Simulation summary

| Formula | Case | Theory | Remark | Result |
|---|---|---|---|---|
| gas-phase reaction LaCl2I → LaCl2 + I | - | ωB97M-V//PBE0-D3(BJ) | not checked against measurements | bond dissociation energy at 298 K (as an enthalpy) 374.5 kJ mol⁻¹; Gibbs free energy of reaction at 298 K and 1 bar 339 kJ mol⁻¹; Gibbs free energy of reaction at 500 K and 1 bar 314 kJ mol⁻¹; Gibbs free energy of reaction at 700 K and 1 bar 288 kJ mol⁻¹ |
| the gas-phase reaction LaCl3(OH2) → LaCl3 + H2O | - | CCSD(T)//PBE0-D3(BJ) | not checked against measurements | bond dissociation energy at 298 K (as an enthalpy) 95.8 kJ mol⁻¹ |
| gas-phase reaction SrBr2 → SrBr + Br | - | ωB97M(2)//PBE0-D3(BJ) | not checked against measurements | bond dissociation energy at 298 K (as an enthalpy) 409.0 kJ mol⁻¹ |
| the gas-phase reaction WCp(CO)2(NO) → WCp(CO)2 + NO | - | PBE0-D3(BJ) | not checked against measurements; a ground state's spin is unsure | bond dissociation energy at 298 K (as an enthalpy) 391.5 kJ mol⁻¹; molar reaction entropy Δ_rS_m at 298 K and 1 bar 190 J/(mol K) |
| gas-phase reaction BH2Br → BH2 + Br | - | PBE0-D3(BJ) | not checked against measurements | bond dissociation energy at 298 K (as an enthalpy) 442.6 kJ mol⁻¹; molar reaction entropy Δ_rS_m at 298 K and 1 bar 123 J/(mol K) |
| gas-phase reaction Mg(NEt2)2 → Mg(NEt2) + NEt2 | - | r2SCAN-D4//PBE0-D3(BJ) | not checked against measurements | bond dissociation energy at 298 K (as an enthalpy) 271.3 kJ mol⁻¹ |
| the gas-phase reaction TiCpI3 → TiCpI2 + I | - | ωB97M-V//PBE0-D3(BJ) | unsure, as CCSD(T) disagrees | bond dissociation energy at 298 K (as an enthalpy) 173.4 kJ mol⁻¹; Gibbs free energy of reaction at 298 K and 1 bar 124 kJ mol⁻¹; Gibbs free energy of reaction at 500 K and 1 bar 90 kJ mol⁻¹; Gibbs free energy of reaction at 700 K and 1 bar 56 kJ mol⁻¹ |
| gas-phase reaction CrO2Et2 → CrO2Et + Et | - | PBE0-D3(BJ) | - | bond dissociation energy at 298 K (as an enthalpy) 172.4 kJ mol⁻¹; molar reaction entropy Δ_rS_m at 298 K and 1 bar 191 J/(mol K) |
| gas-phase reaction GeCl4(NHMe2) → GeCl4 + HNMe2 | - | ωB97M-V//PBE0-D3(BJ) in PySCF | not checked against measurements | bond dissociation energy at 298 K (as an enthalpy) 36.7 kJ mol⁻¹ |
| gas-phase reaction HfCp2(OiPr)2 → HfCp2(OiPr) + OiPr | - | r2SCAN-D4//PBE0-D3(BJ) | not checked against measurements | bond dissociation energy at 298 K (as an enthalpy) 407.1 kJ mol⁻¹ |
| gas-phase reaction Cu(nacnac)(thf) → Cu(nacnac) + THF | nacnac: N,N'-dimethyl-2,4-pentanediiminato, thf: tetrahydrofuran | CCSD(T)//PBE0-D3(BJ) | - | bond dissociation energy at 298 K (as an enthalpy) 51.2 kJ mol⁻¹ |
| the gas-phase reaction W(CO)5(PF3) → W(CO)5 + PF3 | - | PBE0-D3(BJ) | this method missed its lab check | bond dissociation energy at 298 K (as an enthalpy) 185.0 kJ mol⁻¹; molar reaction entropy Δ_rS_m at 298 K and 1 bar 153 J/(mol K) |
| gas-phase reaction BCl2(hmds) → BCl2 + hmds | hmds: bis(trimethylsilyl)amido | PBE0-D3(BJ) | not checked against measurements | bond dissociation energy at 298 K (as an enthalpy) 531.6 kJ mol⁻¹; molar reaction entropy Δ_rS_m at 298 K and 1 bar 219 J/(mol K) |
| gas-phase reaction SiF3(NMe2) → SiF2(NMe2) + F | - | ωB97M-V//PBE0-D3(BJ) | - | bond dissociation energy at 298 K (as an enthalpy) 679.0 kJ mol⁻¹; Gibbs free energy of reaction at 298 K and 1 bar 636 kJ mol⁻¹; Gibbs free energy of reaction at 500 K and 1 bar 606 kJ mol⁻¹; Gibbs free energy of reaction at 700 K and 1 bar 575 kJ mol⁻¹ |
| the gas-phase reaction AsMe2(tBu) → AsMe2 + tBu | - | ωB97M-V//PBE0-D3(BJ) | - | bond dissociation energy at 298 K (as an enthalpy) 238.8 kJ mol⁻¹; Gibbs free energy of reaction at 298 K and 1 bar 179 kJ mol⁻¹; Gibbs free energy of reaction at 500 K and 1 bar 138 kJ mol⁻¹; Gibbs free energy of reaction at 700 K and 1 bar 98 kJ mol⁻¹ |
| the gas-phase reaction ZrCl3(Me-amd) → ZrCl2(Me-amd) + Cl | Me-amd: N,N'-dimethylacetamidinato | ωB97M(2)//PBE0-D3(BJ) | not checked against measurements | bond dissociation energy at 298 K (as an enthalpy) 461.2 kJ mol⁻¹ |
| gas-phase reaction Mo(CO)5(PF3) → Mo(CO)5 + PF3 | - | PBE0-D3(BJ) | this method missed its lab check | bond dissociation energy at 298 K (as an enthalpy) 160.2 kJ mol⁻¹; molar reaction entropy Δ_rS_m at 298 K and 1 bar 152 J/(mol K) |
| gas-phase reaction Al(SiH3)3 → Al(SiH3)2 + SiH3 | - | r2SCAN-D4//PBE0-D3(BJ) | not checked against measurements | bond dissociation energy at 298 K (as an enthalpy) 260.1 kJ mol⁻¹ |
| gas-phase reaction Zr(NMe2)3(NEtMe) → Zr(NMe2)2(NEtMe) + NMe2 | - | ωB97M-V//PBE0-D3(BJ) | not checked against measurements | bond dissociation energy at 298 K (as an enthalpy) 373.3 kJ mol⁻¹; Gibbs free energy of reaction at 298 K and 1 bar 314 kJ mol⁻¹; Gibbs free energy of reaction at 500 K and 1 bar 273 kJ mol⁻¹; Gibbs free energy of reaction at 700 K and 1 bar 233 kJ mol⁻¹ |
| gas-phase reaction CuCl(CNMe) → CuCl + CNMe | CNMe: methyl isocyanide | PBE0-D3(BJ) | this method missed its lab check | bond dissociation energy at 298 K (as an enthalpy) 221.0 kJ mol⁻¹; molar reaction entropy Δ_rS_m at 298 K and 1 bar 148 J/(mol K) |
| gas-phase reaction Ti(NMe2)4(OMe2) → Ti(NMe2)4 + Me2O | - | r2SCAN-D4//PBE0-D3(BJ) | not checked against measurements; a ligand is only loosely held | bond dissociation energy at 298 K (as an enthalpy) 12.6 kJ mol⁻¹ |
| the gas-phase reaction In(NEtMe)3 → In(NEtMe)2 + NEtMe | - | CCSD(T)//PBE0-D3(BJ) | not checked against measurements | bond dissociation energy at 298 K (as an enthalpy) 235.9 kJ mol⁻¹ |
| the gas-phase reaction Ni(CO)3(N2) → Ni(CO)2(N2) + CO | - | PBE0-D3(BJ) | this method missed its lab check | bond dissociation energy at 298 K (as an enthalpy) 106.5 kJ mol⁻¹; molar reaction entropy Δ_rS_m at 298 K and 1 bar 154 J/(mol K) |
| gas-phase reaction TiF4(SMe2) → TiF4 + Me2S | - | r2SCAN-D4//PBE0-D3(BJ) | not checked against measurements | bond dissociation energy at 298 K (as an enthalpy) 54.6 kJ mol⁻¹ |